Calculated properties

compound & space group & case & functional & electron band mass [m_e] \\
\hline
GeSiO4 & C2, No. 5 & biaxially strained by +1.5% in the (001) plane, cell otherwise fixed & LDA & 0.63 \\
CuAu-ordered GaAlN2 & P-4m2, No. 115 & - & PBEsol & 0.25 \\